Compound & Symmetry & Case & Method & Remark & Result \\
\hline
hexagonal lanthana & No. 164 & C incorporated on the O sublattice, net spin 0 μB at charge +6 and 1 μB at charge +5, in a metastable form at charge +5 & HISS & it has rearranged away from the named sites; one charge is never the lowest (negative U); an unsure charge correction; one vibration describes it poorly; such values missed their lab check & Huang Rhys factor (charge +6, from the geometry of charge +5) 54; effective phonon energy (charge +6, along the +6/+5 configuration coordinate) 18 meV; Huang Rhys factor (charge +5, from the geometry of charge +6) 54; effective phonon energy (charge +5, along the +6/+5 configuration coordinate) 19 meV; emission width at 0 K (electron capture at charge +6) 0.39 eV \\
diamond cubic Si & Fd-3m & interstitial N next to interstitial O, net spin 0 μB at charge +1 and 1 μB at charge 0 & r2SCAN meta-GGA & one charge is never the lowest (negative U); one vibration describes it poorly; from an extrapolated curve; such values missed their lab check & Huang Rhys factor (charge 0, from the geometry of charge +1) 12 \\
β-Si3N4 & P63/m & O on N's site next to interstitial O, on the N site with 3 Si neighbours at a mean 1.74 Å, net spin 1 μB at charge -2 and 0 μB at charge -3 & HISS & one charge is never the lowest (negative U); one vibration describes it poorly; such values missed their lab check & Huang Rhys factor (charge -2, from the geometry of charge -3) 37; effective phonon energy (charge -2, along the -2/-3 configuration coordinate) 52 meV; Huang Rhys factor (charge -3, from the geometry of charge -2) 41; effective phonon energy (charge -3, along the -2/-3 configuration coordinate) 44 meV; emission width at 0 K (hole capture at charge -3) 0.52 eV \\
sapphire (aluminum oxide) & - & W incorporated on the Al sublattice, net spin 0 μB at charge -3 and 1 μB at charge -4 & HISS & one charge is never the lowest (negative U); an unsure charge correction; one vibration describes it poorly; a lower state was found; from an extrapolated curve; such values missed their lab check & Huang Rhys factor (charge -4, from the geometry of charge -3) 57 \\
zinc(II) oxide (ZnO) & - & In incorporated on the Zn sublattice adjacent to an O monovacancy, net spin 0 μB at charge +3 and 1 μB at charge +2, in a metastable form at charge +2 & HISS & one charge is never the lowest (negative U); the pair isn't bound at some charges; one vibration describes it poorly; from an extrapolated curve; such values missed their lab check & Huang Rhys factor (charge +2, from the geometry of charge +3) 82 \\